First-principles data

## AgHg2BS4 in Pmn2_1, #31, self-trapped electron polaron
r²SCAN results
remark: no self-trapped carrier was found
trapping energy: 0.00 eV

## Ba3Al4O9 in P-1, self-trapped hole
r²SCAN results
trapping energy: 0.79 eV
level above valence band: 1.98 eV
distortion energy: 1.19 eV
hopping barrier: 0.36 eV